Simulation summary

Formula & System & Functional & Remark & Result \\
\hline
gaseous MoCp2F & name: bis(cyclopentadienyl)fluoromolybdenum & r²SCAN-D4//ωB97X-D3(BJ) & not checked against measurements & vertical ionisation energy (VIE) 6.13 eV; adiabatic IE 6.08 eV; vertical electron affinity EA_v 0.36 eV; electron affinity E(optimized neutral) − E(optimized anion) 0.78 eV; anion VDE 1.04 eV \\
wurtzite AlN with Mg on 25% of the cation sites and Ta on 12.5% of the cation sites & (0001) film at 0% biaxial strain, one quasi-random Al30Mg12Ta6N48 cell & DFT (r2SCAN) & the same calculation in r2SCAN+rVV10 missed its lab check & thickness-extensional coupling factor squared, k_t² 14.2 % \\
amorphous Al$_{2}$O$_{3}$ surface with an OH density of 7.2 nm⁻² & reaction [C2H5S]* + Mo(CO)6 → [C2H5S]Mo(CO)5* + CO at a full inhibitor layer of ethanethiol (bound by EtSH + OH* → C2H5S* + H2O; 4.5 per nm²), less one molecule per cell,, supercell area of 1.11 nm² & optB88-vdW//r²SCAN+rVV10 & not checked against measurements; one patch of a glass that a learned potential made; the slab has a lower form & transition-state energy relative to the separated reactants 0.47 eV; activation barrier from the adsorbed state 1.30 eV; final-state energy with products adsorbed, relative to reactants at infinite separation -0.19 eV; reaction energy from the separated reactants to the separated products 0.08 eV \\
Si(OEt)4 adsorbed on fluorinated monoclinic HfO2(001), with 7.6 bridging F per nm² & coverage 0.95 per nm², reacted: split into SiC6H15O3 (on Hf and O) and C2H5O (on Hf), 1 Si-O bond opened & ωB97M-V//r²SCAN+rVV10 & not checked against measurements; one of several forms of this termination; the surface is metastable, as it has a lower form; other products may be lower & reactive adsorption energy E$_{ads}$ vs. gas-phase adsorbate (more negative = stronger binding) -2.75 eV \\